DFT results

formula & system & method & remark & ⁸⁹Y Fermi contact coupling a$_{iso}$ [MHz] & anisotropic ⁸⁹Y hyperfine parameter b (A∥ = a + 2b) [MHz] \\
\hline
cubic Y$_{2}$O$_{3}$ & Ca-on-Y substitution paired with a N-on-O substitution, charge +1, spin 1/2, on the Y site with 6 O at a mean 2.28 Å, about C1 symmetry, nucleus: Y with 5 O at 2.21 to 2.33 Å and 1 N at 2.61 Å, 2.61 Å from the atom with the most spin & DD-PBE0 on HSE06 geometries & the isotropic part lacks core polarization & -8.82 & -2.15 \\